Simulation summary

crystal	space group	system	method	remark	result
a-InGaO (In:Ga = 1:2)	-	O atom (bonded to 2 In and 2 Ga; 2.79 Å from the defect) at interstitial H (charge +1; as a hydroxyl; nearest metals Ga at 2.3 Å, Ga at 2.5 Å, Ga at 2.6 Å, In at 2.8 Å and In at 2.9 Å)	r²SCAN	not checked against measurements; a learned potential made the glass; without the cell's charged background, about 0.2 eV higher per unit of positive charge; with the core hole its sign may differ	initial-state chemical shift of the O 1s binding energy from its mean in the defect-free film -0.29 eV; initial-state O 1s core-level shift (CLS) from the same atom's binding energy in the pristine structure 0.07 eV
monoclinic hafnium oxide	No. 14	complex formed by tin incorporated on the hafnium sublattice and carbon incorporated on the oxygen sublattice, charge +1, spin 1/2, on the O site with 3 Hf at a mean 2.08 Å, about C1 symmetry	PBEsol on HSE06 geometries	this charge is never the stable one	net unpaired spin on all carbon atoms combined 0.63 electrons; net unpaired spin on all hafnium atoms combined 0.12 electrons; net unpaired spin on all oxygen atoms combined 0.26 electrons; net unpaired spin on all tin atoms combined -0.01 electrons
tetragonal P42/nmc ZrO2 with Sc substituting 12.5% of the cation sites and charge-compensating vacancies on 3.12% of the O sites	-	clamped to the polar phase's (001) plane at 0% biaxial strain, in its own lowest orientation, one quasi-random Zr28Sc4O62 cell	LDA	not checked against measurements	average ion-clamped dielectric constant ε_∞ 5.46
ReAl6	No. 63	0.2 at.% excess Re	RPBE + dilute-defect thermodynamics	the same calculation in r2SCAN missed its lab check on diffusion in compounds; a lower path may exist; may not be converged with the cell's size	effective diffusion activation energy along [100] at 300 °C, Re vacancy mechanism, sum of formation and migration energies 6.58 eV
amorphous As2Se3	-	over 5 cells of 105 atoms	PBE0-D3(BJ) on r2SCAN+rVV10 geometries	a learned potential made the glass	computed median E_g(Γ), incl. tail states 2.58 eV
bare β-Si3N4(0001)	-	C atom (bonded to H and 2 C; C-C 1.38 to 1.42 Å) of intact adsorbed HfCp(NMe2)3, coverage 0.67 per nm²	r2SCAN+rVV10	the surface is metastable, as it has a lower form; partly dissociated, with a bond stretched by over 18%; at best metastable, as a reacted form is lower	length of the C–H bond 1.08 angstrom; perpendicular height above the outermost heavy atom of the adsorbate-free substrate 3.2 angstrom
clean TiN(100) slab	-	surface N atom (bonded to 5 Ti, and to Ta of the adsorbate; 0.1 Å above the adsorbate-free surface's top heavy atom) beside the adsorbed product of the step Ta(NtBu)(NEt2)3 → Ta(NtBu)(NEt2)2* + NEt2*, coverage 0.86 per nm²	RPBE ΔSCF on r2SCAN+rVV10 geometries	its lab check passed, but had no case like this; the product may have lower forms	N 1s core-level binding energy relative to E_F (calibrated against one experimental peak) 397.74 eV; N 1s binding energy shift relative to the substrate peak 0.52 eV
a-InZnO (In:Zn = 2:1)	-	O atom (neighbours Zn at 1.87 Å (which has 4 O), Zn at 1.90 Å (4 O), Zn at 1.92 Å (4 O); 3.44 Å from the defect) at an O vacancy holding one H (charge -1; as H on metal; the missing O was bonded to 3 In; nearest metals In at 1.8 Å, In at 2.0 Å, In at 3.0 Å, In at 3.5 Å and Zn at 3.5 Å)	LAK ΔSCF on r2SCAN geometries	not checked against measurements; a learned potential made the glass; it may ionize in a larger cell; metals trap two of the electrons, and in HSE06 such forms are almost never as stable as charge +1; includes a lasting rearrangement of the glass; without the cell's charged background, about 0.2 eV higher per unit of positive charge	O 1s core-level shift (CLS) from the mean O binding energy in the pristine film -0.57 eV
a-GaZnO (Ga:Zn = 5:1)	-	O atom (of a hydroxyl; neighbours Ga at 2.03 Å (which has 4 O), Ga at 2.10 Å (5 O), Zn at 2.36 Å (5 O); H at 0.981 Å; 0.98 Å from the defect) at interstitial H (charge +1; as a hydroxyl; nearest metals Ga at 2.4 Å, Ga at 2.4 Å, Ga at 2.5 Å, Ga at 2.9 Å and Zn at 3.1 Å), 1 eV broadening, energy scale calibrated to ZnO's measured peak	r2SCAN with half a core hole	not checked against measurements; a learned potential made the glass	O K-edge XANES peak height (absolute cross section, peak 1 of 2) 1.00 Mb; O K-edge absorption cross section at the 2nd of 2 peaks 1.37 Mb
SiH3N(CH3)2* on NbSi2(10-12) (Si-terminated) with 5.2 I per nm² pre-adsorbed	-	1.53 nm² cell	rev-vdW-DF2	an adsorbed state may be short-lived	shortest N–Si bond length between adsorbate and surface 2.01 angstrom; maximum C-N bond length within the adsorbate 1.50 angstrom; nitrogen–silicon bond length in the adsorbate 1.86 angstrom; maximum Si-H bond length within the adsorbate 1.49 angstrom
hexagonal lanthanum oxide	No. 164	zinc incorporated on the lanthanum sublattice, charge 0, spin 1/2, about Cs symmetry, nucleus: La with 7 O at 2.34 to 2.79 Å, 2.75 Å from the atom with the most spin, mean of 2 alike	PBEsol on HSE06 geometries	a lower, rearranged state exists; the isotropic part lacks core polarization	isotropic part of the ¹³⁹La hyperfine tensor -13.3 MHz; anisotropic HF constant b of ¹³⁹La (defined by A∥ = a + 2b) -0.81 MHz
ruthenium aluminide	No. 221	Al lattice sites left vacant at random, 11.8 per 100 lattice sites, or 24% of the Al sites, begun with parallel moments	r2SCAN on PBEsol geometries	this functional tends to overestimate metals' moments; relaxed without spin	average local moment magnitude 0.06 Bohr magnetons; largest local magnetic moment magnitude 0.82 Bohr magnetons
rutile titanium dioxide	No. 136	complex formed by gallium incorporated on the titanium sublattice and gallium incorporated on the titanium sublattice, charge -1, spin 1/2, about C2 symmetry, nucleus: Ga with 6 O at 1.93 to 2.04 Å, part of the defect, 2.04 Å from the atom with the most spin, mean of 2 alike	PBEsol on HSE06 geometries	this charge is never the stable one	⁶⁹Ga quadrupolar coupling constant C_Q -9.95 MHz; Voronoi spin population of the atom -0.005 electrons
thermal ALD of MoSi2 on Si-terminated hexagonal MoSi2(10-11) from MoH2Cp2, then SiHCl3, then H2	-	doses: 10 Pa for 2 s then 100 Pa for 10 s then 100 Pa for 10 s, with 5 s purges	a mean-field microkinetic model on RPBE//rev-vdW-DF2 (worse than guessing on published processes)	this model missed its lab check; growth from the precursor alone may be false; the model has no sink for the precursor's carbon, so any that stays limits growth; some by-products' volatility is assumed; no growth of MoSi2; that may be false, as this functional puts deposition too far uphill	net GPC (Mo, 400 °C) 0.00 atoms/nm²; net GPC (Si, 400 °C) 0.00 atoms/nm²
additional He atom in a-Ru50Ta50	-	mean over cells, without zero-point energy	r²SCAN	not checked against measurements; a site's energy may be too low, if the glass itself settled; a learned potential made the glass	incorporation energy at the most stable site per atom, relative to He gas 2.69 eV
clean Ir(111)	-	band of the bend of IrH bonded to 9 Ir (the higher in wavenumber of 2 such; one mode per cell) at the reacting site before the step Et* + H* → C2H6 (earlier: C2H6 dissociates at a bond to H), 1.0 nm² cell	GGA-PBEsol	such values missed their lab check in r2SCAN+rVV10	harmonic normal-mode frequency 423 cm⁻¹